[DFT (r2SCAN)] amorphous In-Ga-Zn-O (In:Ga:Zn = 5:1:3), In atom (with a share of the trapped electrons; neighbours O at 2.07, 2.20, 2.30 and 2.44 Å; nearest metal In at 2.90 Å; 1.64 Å from the defect) at an O vacancy with one H 2.5 Å away (charge -1; as H on metal; the missing O was bonded to 3 In and 1 Zn; the metals nearest to the vacant site are In at 1.6 Å, In at 1.8 Å, Zn at 2.7 Å, In at 2.7 Å and In at 3.3 Å) (remark: a learned potential made the glass; metals trap two of the electrons, and in HSE06 such forms are almost never as stable as charge +1): n_s(defect) − n_s(no defect) within the same atom's sphere = 0.11
[HSE06+D3(BJ)] an N vacancy near the interface of h-BN on monolayer WSe2, 1.9 Å into the h-BN from interface 1, at a site bonded to 3 B (remark: one site in one model; includes a wider rearrangement of the stack; not converged with the cell's size; this method missed its lab check): effective correlation energy U for defect charge q = 0 = 0.56 eV
[rev-vdW-DF2] surface reaction Si₂H₆* → SiH₃SiH₂* + H* on the silicon-terminated (111) face of C54-phase TiSi₂ at an initial C₆H₆ coverage of 1.7 per nm², cell cross-section 1.82 nm^2: stretched Si-H bond length in the TS geometry (bond breaking) = 2.37 Å, TS imaginary mode frequency with a frozen slab (absolute value) = 44 cm⁻¹, net QTAIM charge on the adsorbate in the transition state = -0.68 e, ZPE correction to E_a,fwd = 0.00 eV
[hybrid DFT (HSE06)] in-layer Fe interstitial defect in free-standing ML 1T-PtSe₂: stable charge state at midgap Fermi level = 0.00 e, most positive stable charge state = 1 e, minimum stable defect charge q_min = -1 e
[r2SCAN+rVV10] P42/nmc tetragonal HfO₂ containing 6.25% tin on the metal sites, polar-phase (001) in-plane lattice, ε_∥ = 0%, this phase in its lowest-energy epitaxial orientation, single quasirandom Hf₃₀Sn₂O₆₄ supercell (remark: this method missed its lab check; the tetragonal cell is distorted, and is tetragonal only on average): energy above the polar Pca2_1 film = 72.0 meV per formula unit
[DFT (r2SCAN)] baddeleyite-type HfO₂, silicon–silicon complex (Si_Hf–Si_Hf), q = -2 (remark: such values missed their lab check): ΔE_B(O 1s) w.r.t. perfect bulk (initial-state approx., 1 atom, 3.2 Å from defect center) = -0.87 eV, ΔE_B(O 1s) w.r.t. perfect bulk (initial-state approx., 1 atom, 3.4 Å from defect center) = -1.04 eV, ΔE_B(O 1s) w.r.t. perfect bulk (initial-state approx., 1 atom, 3.5 Å from defect center) = 0.35 eV, ΔE_B(O 1s) w.r.t. perfect bulk (initial-state approx., 1 atom, 3.6 Å from defect center) = -1.15 eV, ΔE_B(O 1s) w.r.t. perfect bulk (initial-state approx., 1 atom, 3.7 Å from defect center) = -0.14 eV, ΔE_B(O 1s) w.r.t. perfect bulk (initial-state approx., 1 atom, 4.3 Å from defect center) = -0.97 eV
[HSE06 on r2SCAN+rVV10 geometries] antipolar orthorhombic (Pbca) HfO2 with S on 1.56% of the anion sites, unstrained Hf₃₂O₆₃S supercell (remark: not checked against measurements): total energy relative to the ferroelectric orthorhombic phase (Pca21) = -15.9 meV per formula unit
[RPBE at r2SCAN's lattice] cubic Sc2O3 (space group Ia-3), vacancy of O next to interstitial H, charge 0, C1 symmetry (remark: the H fills the vacancy): ⟨d(H–Sc)⟩ over 2 Sc neighbors of the defect H = 2.108 Å
[optB88-vdW//rev-vdW-DF2] reaction Me-amd* → CH3CNCH3* + CH3N* on Al-terminated Ni2Al3(10-11), Me-amd: N,N'-dimethylacetamidinate (remark: not checked against measurements): energy change of the surface reaction, each species adsorbed on its own = -0.63 eV
[optB88-vdW//rev-vdW-DF2] SiH2Cl adsorbed on Si-terminated MnP-type RhSi(011) (axes b < a < c) precovered with 4.4 CH2CHCH2 per nm², cell cross-section 1.58 nm^2 (remark: the same calculation in rev-vdW-DF2 missed its lab check on clean surfaces; the layer rearranges into a higher form than its reference, and a lower one may exist; an adsorbed state may be short-lived): coverage-induced change in adsorption energy from the clean surface (positive if weaker) = 0.71 eV
[DFT (r2SCAN)] Ga-Zn-O in the amorphous phase (Ga:Zn at. ratio 5:1), O atom (bonded to 3 Ga; 2.75 Å from the defect) at an O vacancy with one H 2.2 Å away (charge -1; as H on metal; the missing O was bonded to 2 Ga and 1 Zn; the metals nearest to the vacant site are Ga at 1.6 Å, Ga at 1.7 Å, Zn at 2.4 Å, Ga at 3.0 Å and Ga at 3.1 Å) (remark: such values missed their lab check; a learned potential made the glass; metals trap two of the electrons): ¹⁷O quadrupole coupling C_Q (eQV_zz/h) = 6.08 MHz, η_Q = 0.37
[r2SCAN with half a core hole] amorphous In-Ga-Zn-O (In:Ga:Zn = 2:1:3), O atom (neighbours Zn at 1.85 Å (which has 3 O), Zn at 1.93 Å (4 O), In at 2.07 Å (5 O); 3.37 Å from the defect) at an O vacancy (charge +2; the missing O was bonded to 1 Ga and 3 Zn; nearest metals Zn at 2.3 Å, Zn at 2.4 Å, Zn at 2.6 Å, Ga at 3.0 Å and Zn at 3.4 Å), 1 eV broadening applied, energy calibrant: measured ZnO peak (remark: not checked against measurements; a learned potential made the glass): X-ray absorption cross-section σ at O K-edge peak 1 of 4 = 1.03 Mb, O K-edge XAS peak cross-section (peak 2 of 4) = 0.92 Mb, O K-edge XANES peak cross-section (peak 3 of 4) = 0.65 Mb, absolute height of the 4th of 4 oxygen K-edge XAS peaks = 0.45 Mb
[DFT (PBEsol)] polar orthorhombic (Pca21) HfO2 with La on 6.25% of the cation sites and compensating vacancies on 1.56% of the O sites, clamped to the polar phase's (111) plane at -3% biaxial strain, in its own lowest orientation, one quasi-random Hf30La2O63 cell (remark: not checked against measurements): short lattice constant of the pseudocubic cell = 5.017 Å, middle pseudocubic lattice parameter = 5.059 Å, max(a_pc, b_pc, c_pc) = 5.196 Å
[ωB97M-V//r2SCAN+rVV10] fluorinated wurtzite ZnO(10-10), with 11.9 F per nm², ligand transfer F* + HCl → Cl* + HF, which hands Cl to a top Zn atom (originally bonded to 4 F and 1 O), 1.34 nm² cell (remark: not checked against measurements; the surface is metastable, as it has a lower form): E(most strongly bound state found) − E(separated reactants) = -1.01 eV, ΔE_r from the lowest-energy bound state found to the separated products = 0.48 eV
[RPBE//rev-vdW-DF2] reaction Co(iPr-amd)* + H* → Co* + HiPr-amd* on Co/Si-terminated CoSi2(110), HiPr-amd: N,N'-diisopropylacetamidine, iPr-amd: N,N'-diisopropylacetamidinate: activation barrier from reactants adsorbed at infinite separation = 1.01 eV
[HSE06 on r2SCAN geometries] amorphous In-Ga oxide (In:Ga = 1:2), Ga atom (bonded to 4 O; 3.70 Å from the defect) at an O vacancy (charge +2; the missing O was bonded to 2 In and 1 Ga; nearest metals Ga at 2.1 Å, In at 2.2 Å, In at 2.4 Å, Ga at 2.9 Å and Ga at 3.4 Å) (remark: such values missed their lab check; a learned potential made the glass; the sign means little, as η is near 1): ⁷¹Ga quadrupolar coupling constant C_Q = -16.0 MHz
[PBEsol ΔSCF on r2SCAN+rVV10 geometries] GaN(0001) with 75% NH₂ and 25% NH₃ on the top-layer Ga sites, C atom (in C2H3O2, which has no bond to the surface; bonded to 3 H and C) of reacted acetic acid (split into C2H3O2 (with no bond to the surface) and H (on N)), θ = 0.95 nm⁻² (remark: its lab check passed, but had no case like this; the slab has an unscreened polarization field; the slab's own field lowers the top's lines by roughly 0.2 eV against the substrate's; other products may be lower): E_B(C 1s) (adsorbate-free surface E_vac = 0, calibrated to one experimental line) = 288.89 eV
[LAK on r2SCAN geometries] amorphous In-Ga-Zn oxide (In:Ga:Zn = 1:2:1), Ga atom (bonded to 4 O; 3.65 Å from the defect) at an O vacancy (charge +2; the missing O was bonded to 2 Ga and 1 Zn; nearest metals Ga at 1.9 Å, Zn at 2.3 Å, Ga at 2.6 Å, Zn at 3.2 Å and Zn at 3.2 Å) (remark: such values missed their lab check; a learned potential made the glass): ⁷¹Ga quadrupolar coupling constant C_Q = 35.3 MHz
[DFT (r2SCAN)] amorphous In-Ga-Zn-O (In:Ga:Zn = 1:3:6), Ga atom (bonded to 4 O at 1.83 to 1.87 Å), melt-quench model no. 8, without defects (remark: such values missed their lab check; a learned potential made the glass): ⁷¹Ga quadrupolar coupling constant C_Q = 14.0 MHz, η_Q = 0.17
[HSE06-D3(BJ)//r2SCAN+rVV10] α-cristobalite SiO₂(101) surface with 4.9 single silanol groups/nm², reaction O-Si(SiCl3)Cl2* + H2O → O-SiCl2(OH)* + SiHCl3 (co-reactant's ligand exchange; following O-H* + Si2Cl6 → O-Si(SiCl3)Cl2* + HCl; the grafted Si is bonded to one O of the surface; SiCl3 = trichlorosilyl), slab area 1.63 nm² per cell (remark: not checked against measurements; other bonds change too): ΔE_rxn (separated reactants → separated products) = -0.67 eV, reaction energy ΔE_r before product desorption, referenced to the separated reactants = -1.26 eV, desorption energy of the gas-phase product = 0.59 eV
[rev-vdW-DF2] ZrBr₂* → ZrBr* + Br* over the clean Al-terminated D023-ZrAl₃(110) surface (remark: the saddle has no imaginary mode on a rigid slab): stretched Zr-Br bond length in the TS geometry (bond breaking) = 3.77 Å, net QTAIM charge on the adsorbate in the transition state = -0.24 e, ZPE correction to E_a,fwd = 0.00 eV
[hybrid DFT (HSE06)] interstitial Ga near the interface of amorphous HfO2 on amorphous InGaZn4O7, 0.1 Å into the amorphous HfO2 from interface 2, bonded to 5 O at charge +3, bonded to 5 O at charge +1 (remark: one site in one model; this method missed its lab check): isotropic 69Ga hyperfine splitting constant of the atom bearing the most spin density, in the +2 charge state = 2946.2 MHz
[hybrid DFT (HSE06)] c-BAs, boron-site iron (Fe_B), spin-polarized, total moment 5 μB at charge state 0 and 4 μB at charge state -1 (remark: the spin is unsure; such values missed their lab check): luminescence band width at 0 K for capture of an electron by the defect with charge 0 = 0.09 eV, 0 K emission peak width (FWHM) for capture of a VBM hole by the -1 charge state = 0.09 eV
[r2SCAN+rVV10] bare rutile GeO2(110), reaction Ge(hfac)2* + Hhfac(g) → Ge(hfac)3* + H* (on O) at a top Ge atom (originally bonded to 5 O), 1.43 nm² cell (remark: not checked against measurements; a state may be metastable; crowded by its periodic images; sensitive to the slab's thickness): reaction energy of ligand uptake = -1.14 eV
[DFT (r2SCAN)] In at the Σ9 (111)/(-1-15)[1-10] asymmetric tilt grain boundary in fcc Cu, substituting for Cu 1.4 Å from the boundary plane, one solute atom per 1.00 nm² (remark: this method missed its lab check): energy change on moving the solute from a substitutional site in bulk Cu to the segregation site = -0.40 eV
[RPBE + harmonic transition-state theory] Co (space group P6₃/mmc, No. 194), phosphorus hopping between interstitial positions, ferromagnetic, along the fastest direction, lying in the (001) plane (remark: not checked against measurements; most of the impurity would be trapped at vacancies, so a measured diffusivity would be lower): common logarithm of the diffusion constant in m² s⁻¹ at 100 °C = -11.0, common logarithm of the diffusion constant in m² s⁻¹ at 400 °C = -8.9, common logarithm of the diffusion constant in m² s⁻¹ at 800 °C = -7.9, Arrhenius activation energy E_a of diffusion at 400 °C = 0.36 eV, log₁₀ of the diffusivity prefactor in m²/s at 400 °C = -6.3
[ωB97M-V/C-PCM//B3LYP-D4] the aqueous oxidation of the Si-Si bond of SiH2-SiH2 in the ring SiH2(SiH2)5 (a cluster model of amorphous silicon) by H2O2, 3 further explicit waters, etchant at 1 mol/L, an alternative to the lowest path found, multistep oxidation (remark: this method missed its lab check): Gibbs free energy barrier at 25 °C (largest rise from the reactants or any preceding minimum) = 142.8 kJ mol⁻¹
[rev-vdW-DF2//r2SCAN+rVV10] acetic acid adsorbed on bare tetragonal SrTiO3(001), SrO-ended, molecular adsorbate, areal density 0.83 nm⁻² (remark: the real surface's reconstruction is left out; at best metastable, as a reacted form is lower in r2SCAN+rVV10): E_ads (negative for stable adsorption) = -1.67 eV
[HSE06 on r2SCAN geometries] amorphous In-Ga-Zn-O (In:Ga:Zn = 5:1:6), O atom (bonded to 4 In at 2.16 to 2.26 Å), melt-quench model no. 6, without defects (remark: such values missed their lab check; a learned potential made the glass): ¹⁷O quadrupole coupling C_Q (eQV_zz/h) = 1.93 MHz
[r2SCAN+rVV10] perovskite BaTiO3 with 1 K for Ba and 1 Nb for Ti in 8 formula units, one quasi-random cell, stress-free, space group Cm, pseudocubic axes a ≤ b ≤ c (remark: this method missed its lab check; the cell is polar, so this may be a frozen ferroelectric's response): soft TO mode frequency for E ∥ a = 125 cm⁻¹, wavenumber of the soft transverse optical phonon polarised along b = 125 cm⁻¹, wavenumber of the soft transverse optical phonon polarised along c = 175 cm⁻¹, proportion of the ionic dielectric response along a arising from the soft phonon = 0.16, soft-mode dielectric strength normalised to the sum over all polar phonons (E ∥ b) = 0.16, ratio of the soft-mode dielectric strength to the ionic permittivity along c = 0.17
[ωB97M-V/SMD//B3LYP-D4] transition state in the aqueous oxidation of the Ge-H bond of Ge(GeH3)3-H (a cluster model of germanium) by H2O2 with NH3, 3 further explicit waters, etchant at 1 mol/L, its parts already together, one-step oxidation; at this point: Ge-O forms, H-O forms, Ge-H breaks, O-O breaks and H transfer (remark: probably too high, as this functional overestimates saddles with a long O-O bond): Wiberg bond order between the central Ge and the leaving H = 0.64, IAO net charge q(Ge) of the central atom = 0.04 e, IAO charge on the leaving H = 0.07 e, Wiberg index for the partially formed Ge-O bond = 0.15
[optB88-vdW//rev-vdW-DF2] the reaction Al(CH3)3* → Al(CH3)2* + CH3* on Al/Ni-terminated NiAl(110) precovered with 2.4 acac per nm², 1.64 nm² cell, acac: acetylacetonate (remark: the same calculation in rev-vdW-DF2 missed its lab check on clean surfaces' barriers): reverse activation energy relative to the separately adsorbed products = 0.89 eV